Simulation summary

Calculations on the (11-20) face of Sc3C2F in P-3m1, #164 (8.3 Å thick film) with HSE06 hybrid DFT yield a calculated bandgap of 1.1 eV.